[DFT (PBE)] beta-brass (CuZn) [Pm-3m]: C44 = 80.66 GPa, VRH Poisson's ratio = 0.375 [measured: C44 82 GPa (B2, single crystal, 298 K), Poisson's ratio 0.356 (298 K, adiabatic, Hill average of single-crystal elastic constants, ultrasonic)]